Task: estimate the r²SCAN+rVV10 result for Ga2Al2As3Sb (C2, no. 5).
Answer: formation energy from the elements -0.4 eV per atom

Task: estimate the DFT (r2SCAN) result for Cd4HgS4Te (Imm2, no. 44).
Answer: electron effective mass 0.10 mₑ